ordered In0.5Al0.5Sb in P3m1, No. 156, -1% uniaxial strain along [11-20] by DFT-r2SCAN → mh* (harmonic average over directions) 0.144 m_0, E_strained − E_unstrained 0.736 meV/atom, uniaxial stress (+ tensile, − compressive) -0.741 GPa
Ge2SiN4 in P21/m, No. 11, -2.4% biaxial strain in the (010) plane by DFT-PBE → V/N 11.7 Å^3/atom
Y2Ni2Ga2O9 in Pbam by PBE+U → V/N 12.8 Å^3/atom
Ti7TaSiC3 in Cm, No. 8 by DFT-PBEsol → V/N 14.4 Å^3/atom